Relaxed structures from a DFT study of one Ne atom in amorphous Y2Si2O7

They can include metastable forms, forms that only their symmetry keeps from distorting, and reference structures, such as a clean host or a free molecule. Many lattices were held, and may come from another functional. Learned potentials proposed many of the starting structures, and made any amorphous part.

A cell of the film with one added Ne (1 Ne, 70 O, 20 Si and 20 Y atoms), relaxed in r2SCAN+rVV10:
111
Lattice="11.143 0.1058 -0.0613 0.1051 11.2073 -0.0547 -0.059 -0.0543 11.3881" pbc="T T T"
O 6.739 6.342 -0.042
O 10.948 0.258 0.101
O 3.375 1.586 0.13
Y 4.836 4.745 0.123
Si 10.195 7.125 0.053
Ne 5.237 10.831 0.052
O 10.335 5.571 0.464
O 7.672 1.232 0.796
O 8.11 3.909 0.944
Y 2.311 8.148 0.894
O 2.081 5.881 1.041
O 1.05 2.236 1.174
O 5.632 2.9 1.225
O 9.914 8.174 1.286
O 6.066 8.479 1.277
Si 7.219 2.669 1.433
Y 9.323 10.94 1.375
Si 2.678 2.076 1.453
Si 6.535 6.887 1.472
Y 10.239 3.709 1.742
O 3.136 3.646 1.83
O 5.409 5.914 2.093
O 3.715 9.41 2.13
Si 2.239 4.958 2.359
O 7.885 6.91 2.397
Si 5.295 9.347 2.459
O 9.606 1.703 2.596
O 3.02 1.117 2.71
Si 9.05 8.002 2.67
O 0.803 4.43 2.875
O 1.296 8.295 2.947
O 8.49 9.491 2.935
O 5.921 10.77 2.92
O 7.216 2.854 3.14
O 0.217 10.949 3.081
Y 5.1 1.7 3.296
O 2.965 5.694 3.554
Y 2.234 10.342 3.696
Si 10.411 1.015 3.817
O 9.409 4.354 3.784
O 10.082 7.468 3.794
O 5.545 8.377 3.781
Si 7.995 3.79 4.322
Y 4.907 5.438 4.298
Si 0.445 7.863 4.256
O 0.252 2.061 4.562
O 4.327 3.186 4.641
Y 7.524 10.403 4.751
O 9.44 0.312 4.925
Y 0.217 4.578 4.972
O 6.981 4.88 4.95
O 6.172 1.184 5.229
O 1.021 6.638 5.191
Si 4.947 8.513 5.317
O 3.371 8.909 5.294
O 0.575 9.111 5.338
O 2.328 0.525 5.386
O 8.327 2.704 5.507
Si 1.335 1.691 5.79
O 2.016 3.215 5.948
O 5.145 7.032 5.893
O 8.796 9.017 5.87
O 5.791 9.696 6.01
Si 3.723 3.28 6.164
Si 7.157 1.926 6.294
O 4.24 4.745 6.582
Y 2.005 7.94 6.727
Y 10.452 10.582 6.73
O 10.41 4.087 6.788
O 9.917 6.686 6.886
O 0.378 1.265 7.014
Si 8.926 8.015 7.131
O 7.533 0.668 7.242
O 3.957 2.096 7.23
O 6.493 3.102 7.271
Y 6.242 5.606 7.306
Y 5.283 11.173 7.58
Si 9.813 5.277 7.708
O 7.515 7.527 7.717
O 8.283 5.037 8.145
O 1.225 9.639 8.105
O 9.771 8.919 8.17
O 2.441 6.475 8.432
Y 10.36 2.438 8.52
O 3.578 8.698 8.524
O 3.385 11.184 8.741
O 9.836 0.333 8.812
Si 6.57 2.893 8.914
O 5.277 6.795 8.904
O 10.651 5.007 9.103
Si 2.542 9.883 9.082
O 6.425 10.078 9.062
Si 3.75 7.168 9.164
O 5.691 1.599 9.321
O 8.126 2.619 9.321
Y 3.277 2.088 9.476
O 6.121 4.245 9.659
Y 7.751 0.363 9.773
O 1.059 1.787 9.806
Y 7.074 8.186 9.802
Y 10.799 9.766 9.903
O 3.119 4.154 10.2
Y 1.451 5.471 10.236
O 8.974 7.095 10.329
Y 8.461 4.824 10.411
O 2.021 9.635 10.581
O 3.471 7.027 10.75
O 8.707 9.905 10.85
O 0.394 7.535 10.883
O 10.182 2.771 10.963
Si 0.248 1.594 11.204

A cell of the film with one added Ne (1 Ne, 70 O, 20 Si and 20 Y atoms), relaxed in r2SCAN+rVV10:
111
Lattice="11.143 0.1058 -0.0613 0.1051 11.2073 -0.0547 -0.059 -0.0543 11.3881" pbc="T T T"
O 6.707 6.346 -0.063
Si 10.207 7.131 0.042
O 10.942 0.272 0.105
Y 4.829 4.761 0.127
O 3.399 1.537 0.152
O 10.338 5.58 0.466
O 7.671 1.236 0.763
O 8.102 3.911 0.943
Y 2.312 8.146 0.891
O 2.085 5.872 1.035
O 1.061 2.237 1.169
O 5.63 2.915 1.232
O 9.971 8.212 1.263
O 6.073 8.498 1.257
Si 7.214 2.661 1.418
Y 9.317 10.948 1.368
Si 2.685 2.058 1.457
Si 6.539 6.902 1.451
Y 10.227 3.712 1.738
O 3.135 3.634 1.828
O 5.425 5.936 2.105
O 3.719 9.429 2.105
O 7.933 6.924 2.302
Si 2.232 4.944 2.35
Si 5.298 9.367 2.438
O 9.624 1.697 2.585
Si 9.083 8.018 2.629
O 3.013 1.116 2.731
O 0.792 4.426 2.866
O 8.499 9.489 2.932
O 5.936 10.785 2.895
O 1.324 8.285 2.951
O 7.239 2.78 3.124
O 0.231 10.94 3.074
Y 5.097 1.701 3.299
O 2.95 5.678 3.551
Y 2.242 10.34 3.699
Si 10.428 1.006 3.808
O 9.39 4.335 3.792
O 10.098 7.475 3.764
O 5.536 8.4 3.764
Si 7.99 3.722 4.318
Y 4.887 5.414 4.298
Si 0.459 7.858 4.252
O 0.262 2.057 4.557
O 4.302 3.171 4.646
Y 7.542 10.415 4.756
O 9.459 0.305 4.917
O 6.914 4.749 4.934
Ne 7.701 7.096 4.885
Y 0.221 4.564 4.967
O 6.164 1.181 5.235
O 1.015 6.629 5.195
Si 4.948 8.513 5.306
O 3.374 8.91 5.3
O 0.585 9.105 5.334
O 2.322 0.515 5.402
O 8.341 2.659 5.519
Si 1.335 1.689 5.795
O 5.144 7.025 5.873
O 8.832 9.095 5.938
O 2.01 3.214 5.959
O 5.805 9.684 6.008
Si 3.715 3.274 6.174
Si 7.144 1.921 6.308
O 4.232 4.742 6.585
Y 2.002 7.938 6.73
Y 10.474 10.589 6.743
O 10.396 4.107 6.782
O 9.905 6.712 6.893
O 0.371 1.281 7.017
O 3.954 2.095 7.244
Si 8.934 8.05 7.171
O 7.503 0.664 7.263
O 6.491 3.107 7.274
Y 6.226 5.609 7.315
Y 5.279 11.163 7.586
Si 9.802 5.295 7.705
O 7.513 7.561 7.734
O 8.27 5.059 8.14
O 1.226 9.642 8.105
O 9.794 8.919 8.216
O 2.438 6.469 8.435
Y 10.358 2.45 8.521
O 3.571 8.695 8.524
O 3.38 11.183 8.738
O 9.834 0.346 8.816
Si 6.566 2.901 8.918
O 5.271 6.8 8.895
O 10.636 5.016 9.101
Si 2.541 9.882 9.084
O 6.383 10.094 9.115
Si 3.745 7.166 9.165
O 5.69 1.608 9.329
O 8.125 2.634 9.322
Y 3.293 2.073 9.5
O 6.114 4.255 9.657
Y 7.743 0.372 9.779
O 1.065 1.793 9.809
Y 7.06 8.201 9.822
Y 10.807 9.781 9.919
O 3.119 4.142 10.212
Y 1.445 5.456 10.233
O 8.959 7.101 10.349
Y 8.45 4.836 10.41
O 2.019 9.636 10.583
O 3.478 7.021 10.753
O 0.405 7.521 10.854
O 8.702 9.912 10.85
O 10.189 2.786 10.962
Si 0.251 1.603 11.204

A cell of the film with one added Ne (1 Ne, 70 O, 20 Si and 20 Y atoms), relaxed in r2SCAN+rVV10:
111
Lattice="11.143 0.1058 -0.0613 0.1051 11.2073 -0.0547 -0.059 -0.0543 11.3881" pbc="T T T"
O 6.765 6.299 -0.014
O 10.97 0.255 0.092
O 3.434 1.647 0.1
Y 4.845 4.721 0.126
Si 10.209 7.094 0.074
O 10.335 5.535 0.475
O 7.685 1.2 0.781
Y 2.338 8.068 0.936
O 8.135 3.869 0.955
O 2.021 5.821 1.018
O 1.076 2.245 1.154
O 5.651 2.885 1.221
O 9.936 8.126 1.319
O 6.113 8.463 1.259
Si 2.709 2.085 1.419
Si 7.233 2.635 1.436
Y 9.368 10.907 1.401
Si 6.558 6.862 1.495
Y 10.256 3.688 1.762
O 3.145 3.643 1.867
O 5.416 5.909 2.111
O 3.756 9.369 2.118
Si 2.224 4.951 2.366
O 7.901 6.884 2.431
Si 5.341 9.358 2.425
O 3.057 1.068 2.619
O 9.544 1.7 2.582
Si 9.072 7.97 2.703
O 5.954 10.798 2.842
O 0.805 4.43 2.936
O 1.272 8.323 2.944
O 8.521 9.462 2.96
O 7.193 2.835 3.142
O 0.173 10.996 3.086
Y 5.088 1.697 3.287
O 2.971 5.782 3.483
Y 2.219 10.371 3.604
Si 10.339 1.044 3.83
O 9.351 4.374 3.766
O 10.112 7.442 3.834
O 5.661 8.454 3.783
Si 7.958 3.774 4.322
Y 4.866 5.395 4.299
Si 0.472 7.889 4.283
O 0.083 2.168 4.568
O 4.267 3.173 4.633
Y 7.478 10.365 4.751
O 9.39 0.301 4.928
Y 0.091 4.689 4.986
O 6.944 4.858 4.959
O 2.203 0.709 5.106
O 6.165 1.165 5.199
O 1.061 6.679 5.227
O 3.371 8.8 5.165
Si 4.959 8.493 5.281
O 0.599 9.146 5.355
O 8.298 2.692 5.508
Si 1.237 1.791 5.712
O 1.947 3.288 5.933
O 5.187 7.013 5.852
O 8.784 9.014 5.897
O 5.741 9.678 6.053
Si 3.66 3.274 6.157
Si 7.127 1.898 6.287
O 4.223 4.727 6.581
Y 10.445 10.573 6.719
Ne 3.245 10.654 6.682
O 10.372 4.032 6.793
O 9.862 6.598 6.799
Y 2.042 7.983 6.755
O 0.389 1.248 6.974
Si 8.959 7.982 7.13
O 7.498 0.641 7.246
O 3.87 2.07 7.211
O 6.469 3.076 7.27
Y 6.241 5.596 7.29
Si 9.778 5.232 7.703
Y 5.374 11.093 7.744
O 7.557 7.537 7.771
O 9.94 8.815 8.114
O 8.254 5.019 8.159
O 1.314 9.693 8.186
O 2.456 6.5 8.443
Y 10.371 2.4 8.506
O 3.63 8.7 8.596
O 9.833 0.292 8.799
Si 6.591 2.878 8.91
O 5.296 6.767 8.907
O 3.515 11.159 9.027
O 10.638 4.997 9.087
Si 3.776 7.149 9.194
Si 2.606 9.875 9.217
O 6.48 10.054 9.212
O 5.723 1.585 9.333
O 8.152 2.604 9.304
Y 3.286 2.109 9.444
O 6.135 4.215 9.676
O 1.07 1.778 9.791
Y 7.798 0.369 9.868
Y 7.09 8.128 9.87
Y 10.839 9.731 9.904
O 3.129 4.169 10.185
Y 1.443 5.452 10.216
O 8.99 7.067 10.348
Y 8.478 4.787 10.426
O 2.029 9.565 10.681
O 3.513 6.977 10.78
O 0.403 7.498 10.896
O 8.779 9.871 10.873
O 10.192 2.759 10.957
Si 0.264 1.591 11.194

A cell of the film with one added Ne (1 Ne, 70 O, 20 Si and 20 Y atoms), relaxed in r2SCAN+rVV10:
111
Lattice="11.143 0.1058 -0.0613 0.1051 11.2073 -0.0547 -0.059 -0.0543 11.3881" pbc="T T T"
O 10.644 0.414 -0.019
Si 10.211 7.175 0.02
O 3.419 1.569 0.099
Y 4.832 4.635 0.111
O 10.219 5.631 0.484
O 7.635 1.208 0.763
O 8.094 3.866 0.902
Y 2.32 8.107 0.87
O 1.041 2.187 1.119
O 1.75 5.853 1.053
O 6.087 8.446 1.21
O 5.615 2.838 1.269
O 9.939 8.243 1.251
Y 9.255 10.93 1.343
Si 2.673 2.07 1.391
Si 7.213 2.638 1.429
Si 6.582 6.847 1.44
O 3.091 3.67 1.731
Y 10.237 3.751 1.718
O 3.725 9.424 2.038
O 5.502 5.838 2.073
Si 2.178 4.954 2.319
O 7.93 6.917 2.369
Si 5.303 9.338 2.37
O 9.611 1.72 2.538
Si 9.087 8.012 2.643
O 3.008 1.144 2.675
O 1.342 8.306 2.931
O 8.492 9.479 2.934
O 5.928 10.759 2.853
O 0.826 4.331 2.954
O 0.221 10.953 3.043
O 7.227 2.826 3.127
Y 5.074 1.706 3.285
O 3.003 5.772 3.391
Y 2.249 10.357 3.63
O 9.382 4.379 3.747
O 5.507 8.344 3.684
Si 10.41 1.026 3.76
O 10.135 7.474 3.755
Si 0.497 7.862 4.24
Si 7.973 3.802 4.289
Y 4.901 5.464 4.257
O 0.232 2.059 4.542
O 4.296 3.226 4.619
Y 7.514 10.434 4.7
O 9.425 0.326 4.862
O 6.952 4.881 4.91
Y 0.134 4.597 4.982
O 6.151 1.223 5.204
O 1.055 6.628 5.185
Si 4.936 8.525 5.216
O 3.342 8.852 5.241
O 2.348 0.544 5.324
O 0.598 9.102 5.339
O 8.327 2.727 5.479
Si 1.337 1.693 5.745
O 1.988 3.228 5.935
O 5.2 7.072 5.851
O 8.761 9.051 5.857
O 5.743 9.765 5.868
Si 3.694 3.314 6.145
Si 7.142 1.972 6.26
O 4.192 4.786 6.58
Y 10.438 10.579 6.637
O 9.824 6.614 6.723
O 10.36 4.042 6.795
Y 1.997 7.907 6.762
O 0.402 1.228 6.975
Si 8.955 8.009 7.083
O 7.504 0.716 7.212
O 3.931 2.104 7.196
O 6.474 3.146 7.233
Y 6.192 5.686 7.354
Y 5.193 0.047 7.576
Si 9.765 5.277 7.669
Ne 4.31 8.858 7.65
O 7.56 7.592 7.762
O 10.005 8.825 8.015
O 8.243 5.063 8.139
O 1.497 9.446 8.326
Y 10.338 2.403 8.457
O 2.569 6.708 8.623
O 9.79 0.286 8.693
Si 6.566 2.933 8.874
O 3.477 11.066 8.851
O 10.656 5.118 9.035
O 5.291 6.929 8.982
O 6.42 10.129 8.998
O 5.685 1.641 9.285
O 8.122 2.644 9.293
Y 3.239 2.021 9.431
Si 2.572 9.911 9.507
O 6.093 4.284 9.607
Si 3.83 7.155 9.577
Y 7.723 0.394 9.748
O 1.022 1.71 9.751
Y 7.083 8.265 9.86
Y 10.755 9.777 9.869
O 3.629 8.729 9.963
O 3.063 4.056 10.141
Y 1.435 5.406 10.237
O 9.018 7.184 10.27
Y 8.466 4.871 10.401
O 8.625 9.885 10.794
O 10.269 2.969 10.874
O 0.432 7.538 10.853
O 1.696 9.982 10.868
Si 0.192 1.646 11.147
O 3.606 6.531 11.057
O 6.764 6.267 11.318

A cell of the film with one added Ne (1 Ne, 70 O, 20 Si and 20 Y atoms), relaxed in r2SCAN+rVV10:
111
Lattice="11.1059 0.0941 0.065 0.0935 11.8725 0.4058 0.0668 0.4114 10.7812" pbc="T T T"
O 9.554 2.6 0.599
O 4.828 3.939 0.643
Si 3.208 4.085 0.618
O 8.635 8.964 0.658
O 8.718 6.221 0.759
O 0.077 7.154 0.799
O 2.33 2.762 0.986
O 6.944 1.868 1.136
Si 8.11 2.985 1.089
Si 10.309 5.887 1.131
O 4.326 10.153 1.069
O 0.825 0.499 1.191
Si 5.195 11.472 1.48
Y 6.391 5.397 1.586
O 2.698 5.281 1.658
Si 3.146 6.876 1.744
Si 1.077 10.748 1.651
O 6.754 11.142 1.735
O 10.893 9.904 2.014
O 4.745 7.035 2.104
Y 8.738 10.475 2.333
O 4.609 0.343 2.459
O 7.959 3.847 2.467
Y 2.45 1.028 2.701
O 10.326 5.577 2.688
O 2.281 7.853 2.72
O 9.108 0.677 2.756
O 2.114 10.651 2.889
Y 6.796 0.972 3.133
Y 0.13 7.495 3.251
O 9.159 8.59 3.425
O 5.28 4.804 3.476
O 7.403 6.507 3.483
O 0.243 2.076 3.637
O 3.314 2.833 3.642
Si 9.973 1.306 3.99
O 1.355 5.714 4.096
Si 4.68 3.538 4.225
Y 9.069 4.527 4.277
Si 8.335 7.55 4.309
Y 3.009 9.37 4.374
O 7.343 10.834 4.408
O 5.695 2.277 4.521
Y 5.347 6.867 4.477
O 5.155 9.22 4.549
O 8.864 2.228 4.805
Y 1.525 3.632 4.799
O 9.444 6.716 5.141
O 3.33 7.202 5.17
O 2.824 11.723 5.244
Si 6.516 9.772 5.271
O 10.457 11.9 5.34
Si 1.871 6.519 5.411
O 7.338 8.318 5.372
O 0.808 7.774 5.521
O 4.14 3.91 5.721
O 10.712 4.15 5.918
O 7.561 4.41 5.851
Y 4.28 1.661 6.24
O 1.978 2.164 6.435
O 1.962 5.304 6.492
O 5.592 6.115 6.546
O 2.538 9.593 6.671
Si 2.37 11.267 6.729
O 6.204 10.271 6.775
Y 7.987 2.458 6.923
Si 10.444 11.431 6.883
Si 6.907 5.312 7.036
O 6.164 0.888 7.133
Y 10.002 7.818 7.148
O 9.9 9.952 7.073
O 0.885 11.456 7.33
O 9.505 0.683 7.389
Si 10.846 4.402 7.501
Y 3.854 5.139 7.616
O 8.005 6.311 7.668
O 3.44 11.897 7.746
Si 2.087 2.437 8.028
O 9.488 3.723 8.134
O 6.379 4.153 8.104
O 10.839 5.936 8.091
O 2.959 7.189 8.084
Si 2.41 8.71 8.093
Si 6.389 11.204 8.116
O 3.685 2.851 8.201
Ne 5.711 8.105 8.195
O 0.949 3.605 8.341
O 0.843 8.513 8.62
O 7.869 10.979 8.768
O 7.831 1.673 9.096
O 3.235 9.563 9.143
O 1.699 1.401 9.194
O 5.429 10.76 9.308
Si 8.81 12.205 9.287
Y 8.912 5.409 9.412
O 9.253 7.901 9.407
Y 1.442 6.564 9.777
O 2.918 4.973 9.857
Y 3.321 11.641 9.942
Y 5.952 2.786 9.979
Y 10.785 9.698 10.431
O 9.857 11.716 10.381
Y 4.872 8.928 10.542
O 4.765 1.061 10.635
Y 0.506 2.638 10.693
O 7.475 4.419 10.739
O 6.714 7.629 10.663
Si 8.277 8.036 10.71
O 10.929 5.264 10.791
O 3.058 7.71 10.964
O 1.571 10.649 10.954

A cell of the film with one added Ne (1 Ne, 70 O, 20 Si and 20 Y atoms), relaxed in r2SCAN+rVV10:
111
Lattice="11.1059 0.0941 0.065 0.0935 11.8725 0.4058 0.0668 0.4114 10.7812" pbc="T T T"
O 9.539 2.624 0.557
O 4.814 3.94 0.64
Si 3.193 4.078 0.626
O 8.685 8.988 0.661
O 8.721 6.236 0.752
O 0.083 7.165 0.802
O 2.324 2.751 1.008
O 6.942 1.873 1.133
Si 8.101 2.997 1.077
Si 10.311 5.901 1.134
O 4.327 10.159 1.084
O 0.823 0.5 1.202
Si 5.2 11.476 1.489
Y 6.395 5.411 1.598
O 2.694 5.277 1.667
Si 3.149 6.87 1.748
Si 1.086 10.751 1.663
O 6.758 11.14 1.753
O 10.902 9.91 2.027
O 4.748 7.029 2.108
Y 8.745 10.475 2.348
O 4.616 0.355 2.464
O 7.964 3.857 2.456
O 9.105 0.683 2.744
Y 2.459 1.029 2.705
O 10.318 5.594 2.69
O 2.287 7.855 2.719
O 2.125 10.655 2.899
Y 6.801 0.975 3.142
Y 0.133 7.508 3.245
O 9.159 8.592 3.432
O 5.288 4.804 3.481
O 7.408 6.505 3.48
O 0.225 2.097 3.626
O 3.322 2.829 3.651
Si 9.965 1.317 3.98
O 1.349 5.717 4.083
Si 4.687 3.539 4.229
Y 9.068 4.531 4.274
Si 8.339 7.545 4.311
Y 3.012 9.361 4.378
O 5.704 2.282 4.532
Y 5.357 6.859 4.505
O 7.328 10.845 4.453
O 5.154 9.211 4.555
O 8.844 2.228 4.791
Y 1.516 3.633 4.784
O 9.445 6.716 5.15
O 3.331 7.186 5.168
O 2.831 11.732 5.249
Si 6.51 9.756 5.294
O 10.46 11.91 5.322
Si 1.864 6.518 5.399
O 7.335 8.303 5.369
O 0.814 7.782 5.509
O 4.147 3.915 5.721
O 7.552 4.438 5.837
O 10.705 4.146 5.905
Y 4.275 1.652 6.236
O 1.973 2.161 6.424
O 1.94 5.297 6.475
O 5.584 6.133 6.59
O 2.535 9.597 6.669
Si 2.362 11.27 6.728
O 6.195 10.184 6.82
Y 7.957 2.461 6.91
Si 10.433 11.434 6.863
Si 6.9 5.307 7.048
O 9.892 9.952 7.039
O 6.159 0.84 7.102
Y 10 7.822 7.154
O 0.872 11.459 7.319
O 9.484 0.682 7.363
Si 10.835 4.395 7.489
Y 3.819 5.125 7.593
O 7.991 6.298 7.707
O 3.428 11.896 7.752
Si 2.076 2.426 8.02
O 9.474 3.72 8.116
O 6.385 4.099 8.071
O 10.836 5.928 8.085
O 2.931 7.183 8.068
Si 2.407 8.71 8.087
Si 6.391 11.17 8.12
O 3.674 2.843 8.194
O 0.934 3.589 8.327
O 0.838 8.527 8.616
O 7.874 10.965 8.774
O 7.813 1.664 9.08
O 3.241 9.555 9.141
O 1.695 1.396 9.195
O 5.431 10.754 9.323
Si 8.809 12.207 9.27
Y 8.934 5.395 9.424
Ne 5.221 6.299 9.368
O 9.275 7.916 9.406
Y 1.438 6.572 9.78
O 2.87 4.945 9.867
Y 3.325 11.642 9.944
Y 5.946 2.786 9.978
O 9.879 11.737 10.35
Y 10.803 9.72 10.425
O 4.77 1.057 10.638
Y 4.873 8.943 10.557
Y 0.508 2.634 10.696
O 7.453 4.437 10.734
O 6.737 7.714 10.69
Si 8.305 8.066 10.711
O 10.934 5.275 10.799
O 3.066 7.699 10.965
O 1.586 10.653 10.968

A cell of the film with one added Ne (1 Ne, 70 O, 20 Si and 20 Y atoms), relaxed in r2SCAN+rVV10:
111
Lattice="11.1059 0.0941 0.065 0.0935 11.8725 0.4058 0.0668 0.4114 10.7812" pbc="T T T"
O 9.545 2.593 0.598
O 4.813 3.95 0.649
Si 3.194 4.096 0.631
O 8.6 8.952 0.631
O 8.698 6.224 0.755
O 0.061 7.155 0.803
O 2.323 2.773 1.016
O 4.346 10.126 1.037
O 6.936 1.871 1.148
Si 8.103 2.987 1.093
Si 10.291 5.89 1.125
O 0.819 0.509 1.177
Si 5.192 11.452 1.469
Y 6.385 5.405 1.584
Si 1.1 10.759 1.586
O 2.687 5.296 1.662
Si 3.143 6.889 1.74
O 6.754 11.14 1.733
O 10.915 9.916 1.948
O 4.741 7.042 2.103
Y 8.768 10.502 2.246
O 4.603 0.315 2.454
O 7.956 3.864 2.461
Y 2.461 1.026 2.683
O 10.322 5.557 2.678
O 2.264 7.853 2.721
O 9.106 0.666 2.792
O 2.188 10.658 2.78
Y 6.788 0.944 3.138
Y 0.133 7.435 3.277
O 9.167 8.607 3.376
O 5.281 4.805 3.471
O 7.394 6.522 3.456
O 0.215 2.082 3.641
O 3.328 2.817 3.709
Si 9.939 1.337 4.023
O 1.367 5.692 4.106
Si 4.71 3.54 4.245
Y 9.035 4.547 4.279
Si 8.339 7.571 4.261
Y 3.039 9.385 4.319
O 7.327 10.845 4.446
O 5.715 2.267 4.513
Y 5.351 6.855 4.509
Ne 0.291 9.864 4.499
O 5.163 9.207 4.561
O 8.826 2.279 4.808
Y 1.49 3.606 4.787
O 9.451 6.734 5.089
O 3.319 7.201 5.157
O 2.755 11.69 5.198
Si 6.525 9.755 5.289
Si 1.887 6.473 5.44
O 7.359 8.311 5.351
O 10.39 12.002 5.456
O 0.779 7.656 5.63
O 4.261 3.927 5.763
O 10.699 4.162 5.92
O 7.521 4.446 5.856
Y 4.295 1.673 6.237
O 2.002 2.171 6.434
O 2.013 5.232 6.485
O 5.6 6.206 6.622
O 2.504 9.577 6.634
Si 2.357 11.251 6.704
O 6.227 10.181 6.819
Y 7.967 2.476 6.935
Si 10.434 11.468 6.968
O 6.183 0.85 7.089
Si 6.907 5.357 7.058
Y 10.005 7.812 7.143
O 9.915 9.974 7.132
O 0.896 11.47 7.357
O 9.524 0.713 7.504
Si 10.841 4.398 7.505
Y 3.882 5.139 7.643
O 8.048 6.327 7.657
O 3.458 11.875 7.692
Si 2.097 2.443 8.028
O 9.48 3.719 8.135
O 6.389 4.196 8.132
O 10.848 5.928 8.096
O 2.943 7.172 8.069
Si 2.4 8.697 8.062
Si 6.404 11.179 8.109
O 3.699 2.846 8.211
O 0.938 3.589 8.341
O 0.845 8.513 8.626
O 7.873 10.987 8.793
O 7.775 1.69 9.117
O 3.256 9.549 9.092
O 1.718 1.406 9.195
O 5.432 10.758 9.3
Y 8.904 5.4 9.412
O 9.28 7.889 9.405
Si 8.771 12.226 9.357
Y 1.428 6.569 9.773
O 2.897 4.965 9.867
Y 3.338 11.633 9.899
Y 5.928 2.801 10.003
Y 10.766 9.698 10.415
Y 4.873 8.912 10.491
O 9.763 11.726 10.502
O 4.754 1.054 10.637
O 6.707 7.605 10.569
Y 0.505 2.65 10.693
O 7.465 4.418 10.745
Si 8.265 8.025 10.675
O 10.911 5.266 10.786
O 1.564 10.676 10.876
O 3.049 7.719 10.959

A cell of the film with one added Ne (1 Ne, 70 O, 20 Si and 20 Y atoms), relaxed in r2SCAN+rVV10:
111
Lattice="11.1059 0.0941 0.065 0.0935 11.8725 0.4058 0.0668 0.4114 10.7812" pbc="T T T"
O 9.55 2.58 0.63
O 4.811 3.935 0.62
Si 3.189 4.084 0.597
O 8.61 8.965 0.613
O 8.688 6.233 0.735
O 11.16 7.246 0.836
O 2.306 2.762 0.959
O 4.35 10.142 0.988
O 6.926 1.869 1.15
Si 8.102 2.977 1.096
Si 10.279 5.889 1.102
O 0.807 0.47 1.195
Si 5.203 11.465 1.414
O 2.694 5.277 1.644
Y 6.381 5.39 1.572
Si 1.097 10.718 1.597
Si 3.148 6.868 1.722
O 6.759 11.143 1.712
O 10.916 9.874 1.988
O 4.749 7.035 2.068
Y 8.748 10.463 2.299
O 4.591 0.352 2.375
O 7.946 3.847 2.465
Y 2.426 0.986 2.693
O 10.307 5.562 2.653
O 2.279 7.82 2.715
O 9.089 0.647 2.781
O 2.202 10.596 2.766
Y 6.775 0.936 3.127
Y 0.126 7.47 3.215
O 5.249 4.797 3.439
O 7.393 6.468 3.444
O 9.153 8.552 3.363
O 3.303 2.806 3.639
O 0.215 2.054 3.651
Si 9.951 1.281 4.014
O 1.327 5.676 4.084
Si 4.664 3.532 4.205
Si 8.348 7.5 4.249
Y 9.074 4.5 4.259
Y 2.968 9.339 4.36
O 7.34 10.763 4.376
O 5.697 2.299 4.528
Y 5.344 6.839 4.482
O 5.144 9.177 4.622
O 8.845 2.217 4.816
Y 1.515 3.599 4.791
O 9.467 6.686 5.087
O 2.517 11.628 5.132
O 3.32 7.155 5.158
O 7.366 8.24 5.334
Si 6.561 9.693 5.279
Ne 4.994 11.725 5.296
Si 1.85 6.494 5.386
O 10.415 11.891 5.393
O 0.808 7.77 5.479
O 4.149 3.962 5.702
O 7.548 4.424 5.828
O 10.704 4.116 5.922
Y 4.383 1.79 6.381
O 2.032 2.193 6.451
O 1.931 5.297 6.49
O 5.6 6.166 6.589
O 2.501 9.594 6.653
Si 2.302 11.274 6.681
O 6.388 10.141 6.822
Y 8.02 2.471 6.937
Si 10.424 11.431 6.937
Si 6.91 5.322 7.024
O 6.235 0.826 7.117
Y 9.978 7.808 7.12
O 9.888 9.95 7.139
O 9.495 0.688 7.444
O 0.863 11.465 7.397
Si 10.853 4.405 7.497
Y 3.837 5.198 7.603
O 8.029 6.305 7.642
O 3.457 11.904 7.614
Si 2.099 2.468 8.043
O 9.503 3.721 8.146
O 6.391 4.138 8.077
O 10.833 5.942 8.07
O 2.953 7.201 8.071
Si 2.385 8.715 8.065
Si 6.459 11.143 8.115
O 3.698 2.901 8.245
O 0.949 3.613 8.353
O 0.826 8.503 8.598
O 7.894 10.978 8.874
O 7.824 1.705 9.122
O 3.218 9.563 9.108
O 1.729 1.405 9.184
O 5.421 10.704 9.237
Y 8.903 5.41 9.4
O 9.262 7.893 9.378
Si 8.806 12.237 9.352
O 2.908 4.997 9.842
Y 1.415 6.57 9.763
Y 3.334 11.623 9.863
Y 5.943 2.81 9.987
Y 10.758 9.707 10.385
O 4.796 1.038 10.548
Y 4.859 8.899 10.48
O 9.854 11.765 10.456
O 6.702 7.615 10.553
Y 0.485 2.599 10.692
O 7.479 4.409 10.737
Si 8.259 8.038 10.658
O 10.893 5.264 10.761
O 3.035 7.712 10.948
O 1.548 10.664 10.874
